Computed values

r2SCAN meta-GGA run on ordered Hf₀.₂₅Zr₀.₇₅ (space group P6/mmm) finished: bulk elastic modulus = 102 GPa